Calculated properties

When Si–Ge bond cleavage in SiH2(OH)-GeH3 (a cluster model of SiGe) by HF2⁻ in aqueous solution (associative pathway, 3 additional explicit waters, etchant concentration 1 mol/L) is calculated with DLPNO-CCSD(T)/CBS//B3LYP-D4 plus ωB97M-V/SMD solvation (remark: this method missed its lab check), the Gibbs energy of the reactant complex relative to the separated reactants (25 °C) is 20.1 kJ/mol, the Gibbs energy of the first transition state relative to the separated reactants (Si-F forms and 2 H transfers, 25 °C) is 59.6 kJ/mol, the Gibbs energy of the first intermediate relative to the separated reactants (adduct, 25 °C) is 33.1 kJ/mol, the Gibbs energy of the second transition state relative to the separated reactants (Si-Ge breaks, 25 °C) is 46.8 kJ/mol, the Gibbs energy of the second intermediate relative to the separated reactants (with the bond broken and a new group on the center, 25 °C) is 30.2 kJ/mol and the Gibbs energy of the third transition state relative to the separated reactants (H transfer, 25 °C) is 50.1 kJ/mol.
We ran LC-ωPBE-D3(BJ)/SMD//B3LYP-D4 on the aqueous cleavage of the Ga-O bond of Ga(OH)2(H2O)-OSi(OH)3 (a cluster model of a silicate of Ga) by OH⁻ (3 further explicit waters, etchant at 1 mol/L, hydrolysis) (remark: this method missed its lab check; includes the metal's uptake of water; the metal may hold too few waters; forms with a further bridge, which can be much lower, were left out) and found that its Gibbs energy of the reactant complex relative to the separated reactants (25 °C) is -64.2 kJ/mol, its Gibbs energy of the transition state relative to the separated reactants (Ga-O breaks and 2 H transfers, 25 °C) is -0.6 kJ/mol and its Gibbs energy of the product complex relative to the separated reactants (25 °C) is -50.2 kJ/mol.
We ran r2SCAN-D4/SMD//B3LYP-D4 on the aqueous cleavage of the Si-O bond of Si(CH2SiH3)(OH)2-OSiH3 (a cluster model of a low-k film or a silane's monolayer) by acid hydrolysis with H3O⁺ (associative pathway, 3 additional explicit waters, etchant concentration 1 mol/L) (remark: this method missed its lab check; probably too high, as the hydronium must stay beside the bond) and found that its Gibbs energy of the reactant complex relative to the separated reactants (25 °C) is 26.8 kJ/mol, its Gibbs energy of the first transition state relative to the separated reactants (Si-O forms and H transfer, 25 °C) is 96.4 kJ/mol, its Gibbs energy of the intermediate relative to the separated reactants (adduct, 25 °C) is 82.8 kJ/mol, its Gibbs energy of the second transition state relative to the separated reactants (Si-O breaks and H transfer, 25 °C) is 86.0 kJ/mol and its Gibbs energy of the product complex relative to the separated reactants (25 °C) is 44.8 kJ/mol.
We ran ωB97M-V/C-PCM//B3LYP-D4 on the aqueous cleavage of the Si-O bond of Si(C(CH3)3)(OH)2-OSiH3 (a cluster model of a low-k film or a silane's monolayer) by OH⁻ (associative pathway, 3 additional explicit waters, etchant concentration 1 mol/L) (remark: this method missed its lab check) and found that its Gibbs energy of the reactant complex relative to the separated reactants (25 °C) is -14.4 kJ/mol, its Gibbs energy of the first transition state relative to the separated reactants (Si-O forms, 25 °C) is 56.5 kJ/mol, its Gibbs energy of the intermediate relative to the separated reactants (adduct, 25 °C) is 34.8 kJ/mol, its Gibbs energy of the second transition state relative to the separated reactants (Si-O breaks, 25 °C) is 48.7 kJ/mol and its Gibbs energy of the product complex relative to the separated reactants (25 °C) is -15.9 kJ/mol.